First-principles data

When interstitial H near the SiO2/Si0.5Ge0.5(001) interface, with the Si0.5Ge0.5 strained to Si (depth 8.6 Å in Si0.5Ge0.5 from interface 1, 1 Ge + 1 Si neighbours for q = +1, 1 Si for q = -1) is calculated with HISS (remark: one site in one model; includes a wider rearrangement of the stack; the same calculation in HSE06 missed its lab check), the Et − Ev (+1/-1), Si0.5Ge0.5 is 0.49 eV.